{"compound": "α-quartz SiO2", "space_group": "P3221", "system": "Mg on Si's site next to interstitial H, charge 0, spin 1/2, about C1 symmetry, nucleus: O with 1 Si at 1.61 Å and 1 Mg at 1.89 Å, with the most spin", "method": "DD-PBE0 on HSE06 geometries", "isotropic ¹⁷O HFCC [MHz]": -43.1, "anisotropic ¹⁷O hyperfine coupling constant b (A∥ = a + 2b) [MHz]": -82.5, "¹⁷O quadrupolar coupling constant C_Q [MHz]": -8.55, "Voronoi spin population of the atom [electrons]": 0.518}
{"compound": "Cs–Lu pair (neutral atoms, isolated)", "system": "lowest state found, impact parameter b = 0, vs. E_cm", "method": "scalar-relativistic CCSD(T)", "remark": "not checked against measurements", "distance of closest approach at 1 eV [Å]": 2.664, "distance of closest approach at 10 eV [Å]": 1.970, "distance of closest approach at 30 eV [Å]": 1.632, "distance of closest approach at 100 eV [Å]": 1.288, "distance of closest approach at 300 eV [Å]": 1.005, "distance of closest approach at 1000 eV [Å]": 0.746}
{"compound": "the aqueous equilibrium [Ni(H2O)6]²⁺ + C6H4O2²⁻ ⇌ [Ni(C6H4O2)(H2O)4] + 2 H2O", "system": "ligand, in any protonation state: catecholate", "method": "LC-ωPBE-D3(BJ)/SMD//B3LYP-D4 with no outer waters", "remark": "the same calculation in ωB97M-V/SMD missed its lab check; the method's mean absolute error on like measurements is 8.8 log units; a structure keeps a stray imaginary mode", "log10 of the stability constant at 25 °C": 26.7}
{"compound": "the gas-phase ion-pair formation e⁻ + Bi(SH)2 → Bi(SH)⁺ + SH⁻ + e⁻", "method": "ωB97M-V//ωB97X-D3(BJ)", "remark": "not checked against measurements", "0 K thermochemical limit for the reaction [eV]": 7.50}
{"compound": "gaseous AsH2Ph", "system": "name: phenylarsine", "method": "ωB97X-D3(BJ)", "As partial atomic charge (Hirshfeld) [e]": 0.11, "Hirshfeld net atomic charge of each hydrogen atom bonded only to the central arsenic atom [e]": -0.02, "Hirshfeld charge on the phenyl ligand [e]": -0.06}
{"compound": "beta-N4Si3", "system": "Ta_{i}, atoms exchanged with reservoirs of the pure elements", "method": "HSE", "remark": "a lower state may be missing; a hybrid suits this metal reservoir poorly; not checked against measurements", "formation energy for E_F in the middle of the band gap [eV]": 5.80, "favoured charge state with the Fermi energy at the middle of the band gap [e]": 2, "defect formation energy of the +3 charge state for E_F at the valence band edge [eV]": -0.62, "defect formation energy of the +2 charge state for E_F at the valence band edge [eV]": 0.03, "defect formation energy of the +1 charge state for E_F at the valence band edge [eV]": 3.16, "defect formation energy of the 0 charge state for E_F at the valence band edge [eV]": 6.89}
{"compound": "CZr", "space_group": "Fm-3m", "system": "γ-line for a rigid shift of 1/6[-1-12] on the (111) plane", "method": "RPBE on r2SCAN geometries", "remark": "not checked against measurements; this path leads to another fault", "γ_us (normal and lateral relaxation) [mJ/m²]": 2545}
{"compound": "Ag monomer at a close-packed step on Mo(110)", "method": "transition-state theory on r2SCAN+rVV10", "remark": "this method missed its lab check on barriers; the slab's magnetism may be an artefact", "Γ_hop per path for step descent at 25 °C [s⁻¹]": 19000, "Γ_hop per path for step descent at 100 °C [s⁻¹]": 650000, "Γ_hop per path for step descent at 250 °C [s⁻¹]": 3.6e+07, "Γ_hop per path for step descent at 400 °C [s⁻¹]": 3.4e+08}
{"compound": "the gas-phase protolysis RhH(CO)4 + N2H4 → Rh(NH2NH)(CO)4 + H2", "method": "ωB97X-D3(BJ)", "remark": "a species has a lower, rearranged form", "r(Rh–N) for the bond formed in the first product [Å]": 2.07, "Rh–N Mayer bond order in the first product (new bond)": 0.93, "Hirshfeld atomic charge of rhodium in product 1 [e]": 0.23}
{"compound": "the gas-phase reaction ZnCl(OMe) → Zn(OMe) + Cl", "method": "ωB97M-V//PBE0-D3(BJ)", "BDE at 298 K [kJ/mol]": 437.4, "reaction Gibbs energy, Δ_rG, at T = 298 K and p = 1 bar [kJ/mol]": 398, "reaction Gibbs energy, Δ_rG, at T = 500 K and p = 1 bar [kJ/mol]": 371, "reaction Gibbs energy, Δ_rG, at T = 700 K and p = 1 bar [kJ/mol]": 343}
{"compound": "N–Pb pair (neutral atoms, isolated)", "system": "lowest-lying state found, taken as positive with the positive pole at Pb", "method": "scalar-relativistic r2SCAN", "electric dipole moment at an internuclear distance of 0.2 Å [D]": 1.41, "electric dipole moment at an internuclear distance of 0.25 Å [D]": 1.66, "electric dipole moment at an internuclear distance of 0.3 Å [D]": 1.57, "electric dipole moment at an internuclear distance of 0.35 Å [D]": 2.91, "electric dipole moment at an internuclear distance of 0.4 Å [D]": 3.55, "electric dipole moment at an internuclear distance of 0.45 Å [D]": 3.44}
{"compound": "potassium adatom on a single layer of InSe in vacuum, with no substrate", "method": "HSE", "remark": "such sites, shapes and spins missed their lab check", "z(K) − z(outer atomic plane), charge state q = -1 [Å]": 2.34, "Bader partial charge on the K atom, cell charge -1 [e]": 0.86}
{"compound": "dissociative attachment process e + CFClBr → Br + CFCl⁻ in the gas phase", "method": "CCSD(T)//ωB97X-D3(BJ)", "remark": "not checked against measurements", "0 K thermochemical limit for the reaction [eV]": 0.77}
{"compound": "pristine (110) facet of W", "system": "ordered monolayer of the amine C6H7N (R-NH2 → RNH2*, R = phenyl), surface density 4.72 molecules per nm², 2 in each cell", "method": "rev-vdW-DF2", "remark": "this kind of calculation missed its lab check", "monolayer height, measured from the uncoated surface's highest atom to the molecules' highest atom with H omitted [Å]": 6.1}
{"compound": "otherwise Cl-covered Si(001)-2×1", "system": "reaction BCl3(g) → BCl2* + Cl* (dissociative adsorption) at the two atoms of one dimer (bare Si and bare Si), 2.36 nm² cell", "method": "r2SCAN+rVV10", "TS bond length of the new B-Si bond [Å]": 2.81, "TS bond length of the new Cl-Si bond [Å]": 3.68, "TS bond length of the scissile B-Cl bond [Å]": 1.77}
{"compound": "bare W(110) surface relative to amorphous InGaZnO4 with 6.9 OH nm⁻²", "system": "initial uptake of tetrakis(dimethylamido)hafnium after the inhibitor (dimethylamino)trimethylsilane (100 Pa; a full layer wherever it stays), precursor gas at 10 Pa", "method": "transition-state theory on rev-vdW-DF2//r2SCAN+rVV10 (no better than guessing on published processes)", "remark": "this method missed its lab check on sticking probabilities; first steps on ideal surfaces, not a film's selectivity; one patch of a glass that a learned potential made; the slab has a lower form; this approach missed its lab check on selectivity; uptake on InGaZnO4 is rough; uptake on W(110) may be too high", "log10 of the relative uptake rate on W(110) versus InGaZnO4 at 150 °C": 20.7, "log10 of the relative uptake rate on W(110) versus InGaZnO4 at 250 °C": 16.6, "log10 of the relative uptake rate on W(110) versus InGaZnO4 at 350 °C": 13.7}